| Crystal | Symmetry | System | Method | Remark | Result |
|---|---|---|---|---|---|
| monoclinic HfO2 | P21/c | Sn on Hf's site next to a vacancy of O, charge -1, spin 1/2, on the O site with 3 Hf at a mean 2.08 Å, about C1 symmetry, nucleus: O with 3 Hf at 2.07 to 2.18 Å, 2.53 Å from the atom with the most spin | r²SCAN on HSE06 geometries | in a test radical the isotropic part was over 25% off the all-electron value | ¹⁷O hyperfine coupling (Axx + Ayy + Azz)/3 -30.9 MHz; anisotropic ¹⁷O hyperfine coupling constant b (A∥ = a + 2b) -2.70 MHz |
| low quartz (SiO2) | - | aluminum–carbon complex (Al_Si–C_Si), charge +1, spin 1, about C1 symmetry, nucleus: O with 1 Si at 1.66 Å, with the most spin | DFT-HSE06 | - | ¹⁷O hyperfine coupling (Axx + Ayy + Azz)/3 -19.6 MHz; anisotropic ¹⁷O hyperfine coupling constant b (A∥ = a + 2b) -67.5 MHz; electric quadrupole interaction constant eQV_zz/h of O-17 -15.8 MHz; EFG asymmetry parameter η 0.46; Voronoi atomic spin population ρ 0.929 electrons; PAW-sphere s spin population of the atom 0.012 electrons |